Simulation summary

## beryllium gallium aluminum telluride BeGaAlTe4 (space group I-4, #82), neutral antisite Al on the Ga sublattice (Al_{Ga}), 35 atoms/cell
r2SCAN meta-GGA results
computed widest gap near the Fermi level: 1.466 eV
computed gap between filled and empty levels: 1.466 eV

## Cd2Zn4STe5 (space group P1)
HSE06 hybrid DFT results
computed widest gap near the Fermi level: 1.815 eV
computed gap between filled and empty levels: 1.815 eV

## Li7AuN2 (space group Cmmm), neutral Au vacancy, 40-atom cell
HSE12s results
computed widest gap near the Fermi level: 0.827 eV
computed gap between filled and empty levels: 0.244 eV
net spin moment of the cell: 1 μB
largest spin moment on one atom: 0.016 μB

## rutile SnO2 (space group P4_2/mnm, #136), Ru incorporated on the Sn sublattice (Ru_{Sn}), site fraction 1/8
optB86b-vdW results
computed widest gap near the Fermi level: 0.385 eV
computed gap between filled and empty levels: 0.385 eV
measured: undoped SnO2 (rutile, P42/mnm): band gap 3.5 eV

## ordered HgS0.5Se0.25Te0.25 (space group Pmm2, #25), neutral S self-interstitial (S_{i}), 32 atoms/cell
B1WC results
computed widest gap near the Fermi level: 0.680 eV
computed gap between filled and empty levels: 0.680 eV

## 1T-SnSe2 (space group P-3m1)
HSE06 hybrid DFT results
computed widest gap near the Fermi level: 1.305 eV
computed gap between filled and empty levels: 1.305 eV
measured: band gap 1.0 eV (n-type)

## TeSe2 (space group C2, #5), neutral O interstitial (O_{i}), 24 atoms/cell
rVV10 results
computed widest gap near the Fermi level: 0.421 eV
computed gap between filled and empty levels: 0.421 eV

## Ag2In2S3Te (space group C2)
HISS results
computed widest gap near the Fermi level: 1.768 eV
computed gap between filled and empty levels: 1.768 eV

## Na2AcSbTe4 (space group P2/m, #10), Bi incorporated on the Te sublattice (Bi_{Te}) (next to 2 Ac, 3 Na and 1 Sb), site fraction 1/16
GGA-PBEsol results
computed widest gap near the Fermi level: 0.611 eV
computed gap between filled and empty levels: 0.000 eV

## ordered In0.375Ga0.5Al0.125As (space group Cm, #8), neutral In self-interstitial (In_{i}), 32 atoms/cell
HSE06 hybrid DFT results
computed widest gap near the Fermi level: 0.628 eV
computed gap between filled and empty levels: 0.000 eV

## cubic double perovskite Sr2AlTaO6, Cr incorporated on the Ta sublattice (Cr_{Ta}), site fraction 1/4
HSE06 hybrid DFT results
remark: doubtful
computed widest gap near the Fermi level: 1.667 eV

## CsCdN3O6 (space group R3, #146), neutral H interstitial (H_{i}), 33 atoms/cell
optB88-vdW results
remark: doubtful
computed widest gap near the Fermi level: 1.728 eV